According to r2SCAN+rVV10, the reaction Si-CH3 + CH3OH → Si-OCH3 + CH4 of one molecule with one Si-CH3 bond in organosilicate glass (SiCOH) with CH3/Si = 1/3 (Si<sub>30</sub>C<sub>10</sub>O<sub>55</sub>H<sub>30</sub> model) (one bond chosen for product stability, 1.83 Å long, coordination 3 O + 1 C at the attacked Si and 3 H + 1 Si at the leaving C, angles to the bond at that C 110°, 111°, 112°) (remark: this method missed its lab check on reaction energies; the glass is a bond-switching model) has a free energy change of the reaction at 25 °C with the by-product evolved as gas and every gaseous species at 1 bar of -1.31 eV, a free energy change of the reaction at 400 °C with the by-product evolved as gas and every gaseous species at 1 bar of -1.19 eV and a free energy change of the reaction at 900 °C with the by-product evolved as gas and every gaseous species at 1 bar of -1.03 eV.
According to r2SCAN+rVV10, the reaction B-O + H2S → B-SH + H-O of one molecule with one B-O bond in Si<sub>28</sub>B<sub>6</sub>P<sub>4</sub>O<sub>75</sub> glass (a borophosphosilicate with Si, B and P in the atomic proportions 14:3:2) (for cleavage of an individual 1.37 Å B–O bond chosen for a low-lying transition state, target B bearing 3 O, departing O shared by 1 B and 1 Si, bridging angle 127°) (remark: this method missed its lab check on reaction energies; the glass is a bond-switching model) has a free energy change of the reaction at 25 °C with every gaseous species at 1 bar of 0.96 eV, a free energy change of the reaction at 400 °C with every gaseous species at 1 bar of 1.56 eV and a free energy change of the reaction at 900 °C with every gaseous species at 1 bar of 2.32 eV.